Computed values

amorphous InGaZnO4 of low density (4.75 g/cm³), O atom (bonded to 1 Ga and 2 Zn; 3.86 Å from the defect) at an O vacancy holding two H (charge +2; as one H on metal and a hydroxyl; the missing O was bonded to 2 In and 1 Ga; nearest metals Ga at 1.7 Å, In at 2.0 Å, In at 2.4 Å, Ga at 3.3 Å and Zn at 3.8 Å); r²SCAN (remark: such values missed their lab check; a learned potential made the glass); ¹⁷O QCC (C_Q): 5.49 MHz; η (EFG): 0.26